First-principles data

Ba2AgCuAs2 in P-6m2 was studied in r2SCAN+SOC, where its enthalpy of formation equals -0.91 eV per atom.
Within HSE06, niobium monotelluride (NbTe) in P63/mmc is found to have an enthalpy of formation of -0.23 eV per atom.